DFT results

| compound | space group | system | method | remark | result |
|---|---|---|---|---|---|
| Ag5PO4Te | P4/nmm | - | MACE-MPA-0 (machine-learned potential) | - | average volume per atom 17 Å³ per atom |
| Pd7Ni2Sn2Sb | P-3m1 | at 4 GPa | GGA-PBEsol | - | average volume per atom 15 Å³ per atom |
| KRbC2O2 | Cmcm | +3% [010] uniaxial strain | GGA-PBEsol | doubtful | orientationally averaged effective hole mass (harmonic average) 2.670 m0 |
| SnPb5S5Se | Pm | +2% [100] uniaxial strain | GGA-PBEsol | - | energy difference ΔE with respect to the unstrained lattice 1.709 meV atom⁻¹; σ (uniaxial, tension positive) 1.112 GPa |
| HgAg2GeS4 | Pmn21 | at the lattice parameters of Ag2HgGeSe4 | HSE12s | - | calculated band gap E_g 1.3 eV |
| In5CN4 | I4/m | - | GGA-PBEsol | - | average volume per atom 13 Å³ per atom |
| AlCuTi | Imma | - | EAM (force field) | - | K_0 91 GPa |
| Pb7SSe5Te | R3m | -1.5% [0001] uniaxial strain | HSE | - | calculated E_g (direct) 0.803 eV |